## BaHg₂As₂ [I4/mmm], -1.2% axial strain in the [110] direction
WC results
volume: 25 Å³/atom

## γ-iron
LDA results
remark: not the ground state
density of states within about 0.2 eV of the Fermi energy: 1.780 states/eV per atom
Fermi velocity averaged over the Fermi surface: 3.507 10⁵ m/s
highest spin magnetic moment among all atomic sites: 0.000 μ_B
experiment: ordered moment = 0.7 μB (γ (fcc), for Fe, approximate, metastable γ-Fe at low temperature)

## Fe2Pt2SnSb [R3m]
PET-OMat-S (machine-learned potential) results
second-order elastic constant C44: 23.29 GPa

## PdNi₃SiGe₃ [Pm], +3.6% axial strain in the [100] direction
MACE-MPA-0 (machine-learned potential) results
volume: 14 Å³/atom

## ReSnS2Te2 [Imm2], -0.5% biaxial strain in the (100) plane
r2SCAN results
theoretical E_g: 0.0 eV

## Pb3ZrSn2O9 [Cmmm]
SevenNet-0 (machine-learned potential) results
volume: 14 Å³/atom

## 3C-silicon carbide [F4̄3m]
PBE+D3 results
compression modulus: 218 GPa
experiment: bulk modulus = 220 GPa (β)

## L10 NiFe [P4/mmm], +2% biaxial strain parallel to (001)
PBEsol results
lowest optical-branch frequency at the BZ center (negative for an imaginary mode): 214.0 cm^-1